Computed values

compound; case; method; remark; result
α-cristobalite SiO2(101) with 4.9 Q³ silanols/nm²; "O atom (in BClHO; bonded to H and B; accepting an H bond from O, donating an H bond to O) of the adsorbed product of the step O-BCl2* + H2O → O-BCl(OH)* + HCl (earlier: BCl3 binds at O-H and loses Cl as HCl), coverage 0.61 per nm²"; r2SCAN ΔSCF on r2SCAN+rVV10 geometries; "its lab check passed, but had no case like this; the product may have lower forms"; "O 1s core ionization energy (relative to the vacuum level of the surface with no adsorbate, calibrated using one experimental peak) 538.77 eV; ΔBE(O 1s) vs. the substrate peak 0.80 eV; initial-state contribution to the substrate-referenced oxygen 1s binding-energy shift 0.32 eV; core-hole screening contribution to the O 1s BE shift relative to the substrate signal 0.48 eV"
clean monoclinic HfO2(-111) slab; "surface O atom (bonded to 2 Hf, and to Hf of the adsorbate; level with the adsorbate-free surface's top heavy atom) beside the adsorbed product of the step HfCl4 → HfCl3* + Cl*, coverage 0.76 per nm²"; HSE06 ΔSCF on r2SCAN+rVV10 geometries; "its lab check passed, but had no case like this; the product may have lower forms"; "O 1s core ionization energy (relative to the vacuum level of the surface with no adsorbate, calibrated using one experimental peak) 535.43 eV; ΔBE(O 1s) vs. the substrate peak -0.05 eV"
hydroxylated α-Al2O3(0001) surface with 15.3 bridging OH groups per nm²; "surface O atom (bonded to 2 Al, and to Si of the adsorbate; accepting an H bond from O; 0.1 Å above the adsorbate-free surface's top heavy atom) beside the adsorbed product of the step O-H* + SiH2(NHtBu)2 → O-SiH2(NHtBu)* + tBuNH2, coverage 0.73 per nm²"; r2SCAN ΔSCF on r2SCAN+rVV10 geometries; "its lab check passed, but had no case like this; the product may have lower forms"; "O 1s core ionization energy (relative to the vacuum level of the surface with no adsorbate, calibrated using one experimental peak) 535.17 eV; ΔBE(O 1s) vs. the substrate peak 0.93 eV; initial-state contribution to the substrate-referenced oxygen 1s binding-energy shift 0.63 eV; core-hole screening contribution to the O 1s BE shift relative to the substrate signal 0.30 eV"
bare (110) face of RuAl; "O atom (bonded to C and Ti, and to Al of the surface; one of 2 alike) of intact adsorbed Ti(OMe)4, coverage 1.00 per nm²"; r2SCAN ΔSCF on r2SCAN+rVV10 geometries; its lab check passed, but had no case like this; O 1s core-level binding energy relative to E_F (calibrated against one experimental peak) 531.25 eV
Si(100)-(2×1), with one H on each dimer atom; "O atom (in COS; bonded to C) of reacted COS (inserted into a surface Si-Si bond), coverage 0.85 per nm²"; HSE06 ΔSCF on r2SCAN+rVV10 geometries; "its lab check passed, but had no case like this; other products may be lower; less sure, as electrons probably drifted into a level that the hole pulls down"; O 1s core ionization energy (relative to the vacuum level of the surface with no adsorbate, calibrated using one experimental peak) 535.73 eV
(0001) face of ruthenium with 25% of its hcp hollows filled by oxygen in a 2×2 superstructure; "O atom (bonded to H and C, and to Ru of the surface; donating an H bond to O) of intact adsorbed MeOH, coverage 0.99 per nm²"; r2SCAN ΔSCF on r2SCAN+rVV10 geometries; -; O 1s core-level binding energy relative to E_F (calibrated against one experimental peak) 533.25 eV
a-InGaZnO4 with OH coverage of 6.9 nm⁻²; "surface O atom (bonded to Ga and In, and to Zn of the adsorbate; 2.2 Å below the adsorbate-free surface's top heavy atom) beside intact adsorbed ZnCl2, coverage 0.86 per nm²"; r2SCAN ΔSCF on r2SCAN+rVV10 geometries; "its lab check passed, but had no case like this; one small patch, and a learned potential made the glass; the surface is metastable, as it has a lower form; a bond of the surface opens"; "O 1s core ionization energy (relative to the vacuum level of the surface with no adsorbate, calibrated using one experimental peak) 535.20 eV; ΔBE(O 1s) vs. the substrate peak 0.65 eV; initial-state contribution to the substrate-referenced oxygen 1s binding-energy shift 0.40 eV; core-hole screening contribution to the O 1s BE shift relative to the substrate signal 0.25 eV"
Mo(110)-(2×1) with 0.5 ML of O in threefold hollow sites; O atom (bonded to H and C, and to 2 Mo of the surface) of intact adsorbed BuOH, coverage 0.89 per nm²; r2SCAN ΔSCF on r2SCAN+rVV10 geometries; its lab check passed, but had no case like this; O 1s core-level binding energy relative to E_F (calibrated against one experimental peak) 533.64 eV
bare TiN(100); "O atom (bonded to C, and to Ti of the surface; O-C 1.23 Å, O-surface Ti 2.11 Å) of intact adsorbed Mo(CO)6, coverage 0.86 per nm²"; RPBE ΔSCF on r2SCAN+rVV10 geometries; its lab check passed, but had no case like this; O 1s core-level binding energy relative to E_F (calibrated against one experimental peak) 531.70 eV